[r2SCAN+rVV10] silicon dangling bond back-bonded to three oxygen atoms near the interface of SiO₂ with Si₀.₇₅Ge₀.₂₅(001) coherently strained to Si, 3.6 Å into the amorphous SiO2 from interface 2, total charge 0, reaction: Si-Cl + H2O → Si-OH + HCl (remark: one path at one site in one model; the reactants have a lower arrangement; not checked against measurements): forward reaction barrier = 1.13 eV, total-energy change from initial to final state = -0.17 eV
[ωB97M-V//ωB97X-D3(BJ)] I⁻ + MgI dissociation channel of isolated MgI₂⁻ (remark: not checked against measurements): dissociation energy at 0 K = 1.66 eV
[HSE06-D3(BJ)//r2SCAN+rVV10] otherwise clean 2×1-reconstructed Si(001) with one Ge atom at the closest like top site that shares no bond with the site, reaction PH2* → PH* + H* (decomposition of an adsorbed fragment; the group's H moves to a surface Si atom that is two bonds from its site, and its P atom bonds to a surface Ge atom that is two bonds from its site) at the two atoms of one dimer (Si-PH2 and Si-H), 2.36 nm² slab cell (remark: not checked against measurements; a bare dimer is flat rather than buckled in some state): ΔE to the best-site product found = -0.54 eV
[RPBE//r2SCAN+rVV10] W(110) (clean surface), inhibitor layer of acetone (bound by acetone → C3H5O* + ½ H2), lateral cell area: 1.48 nm² (remark: r2SCAN+rVV10 missed its lab check on layers' densities and losses): saturation packing density, limited by available sites or by a loss of over 1.9 eV in energy gain relative to the first molecule = 4.7 molecules per nm²
[ωB97M-V with measured sublimation enthalpies] reaction Ru(acac)2(CO)2(g) + 6 Zn(C2H5)2(g) → Ru(s) + 6 Zn(g) + 15 C2H4(g) + 6 CO(g) + 7 H2(g), acac: acetylacetonate (remark: this method missed its lab check): ΔH(298 K) of reaction = 18.16 eV
[rev-vdW-DF2] step c-[CH₂CH₂CH₂CH₂CH₂CH₂](ad) → c-[CH₂CH₂CH₂CH₂CH₂CH](ad) + H(ad) on the Si-terminated (112) facet of tetragonal-phase WSi₂: breaking C-H bond distance at the TS = 1.56 angstrom, ν‡ (magnitude of the imaginary frequency, fixed slab) = 1241 1/cm, total net Bader charge of the adsorbed species in the TS geometry = -0.43 e, ZPE correction to Ea,fwd = -0.16 eV
[r2SCAN on r2SCAN+rVV10 geometries] oxygen substituting for nitrogen at the 180-degree domain wall on (101̄0) in wurtzite GaN, IDB* zigzag wall, q = +1, 99 Å² of wall per defect, wall kept planar as it moves (remark: not checked against measurements; the path didn't fully converge; uncorrected for its images' field, which can attract the wall): domain-wall step barrier through the defect, easier direction = 3.111 eV, energy barrier for the domain wall to step through the defect in the harder direction = 3.386 eV, overall barrier to wall passage through the defect, lower-barrier direction = 3.617 eV, overall energy barrier for the domain wall to pass the defect, harder direction = 3.627 eV
[ωB97M-V/SMD//B3LYP-D4] the intermediate in the aqueous cleavage of the Al-O bond of Al(OH)F(H2O)-OAl(OH)2(H2O) (a cluster model of Al2O3) by HCl, 3 further explicit waters, etchant at 1 mol/L, its parts already together, a path on which the metal first binds the new group; at this point: with the bond whole and a new group other than water on the metal: Al(central)–O(leaving) Wiberg index = 0.37, IAO atomic charge at the Al centre = 1.39 e, IAO atomic charge on the departing O atom = -0.89 e, Wiberg bond index of the newly formed Al–Cl bond = 0.59